Simulation summary

When cubic TiN (100) with a CsCl-type PrMg (100) overlayer is calculated with r2SCAN+rVV10, the interfacial work of separation is 1.43 J/m², the shortest film–substrate distance is 2.55 Å and the CPD is -0.204 eV.
When cubic GaSb (100) with a cubic NbN (100) overlayer is calculated with r2SCAN+rVV10, the shortest film–substrate distance is 2.43 Å and the dipole-induced potential shift at the interface is -1.25 eV.
We ran r2SCAN+rVV10 on cubic NaBr (110) with a skutterudite IrAs₃ (110) overlayer, coincidence cell 2 and found that its interfacial work of separation is 0.709 J/m², its shortest film–substrate distance is 2.64 Å and its dipole-induced potential shift at the interface is 1.04 eV.
We ran r2SCAN+rVV10 on I4/mcm TiSb2(101) on R-3m As(0001) and found that its interfacial work of separation is 0.706 J/m², its shortest film–substrate distance is 2.71 Å and its CPD is -0.0313 eV.